cubic ThO (Fm-3m) by DFT (PBE) => density 12.44 g/cm³, energy above competing phases 300 meV/atom, cohesive energy 7.31 eV/atom, states at Fermi level 0.43 per eV per atom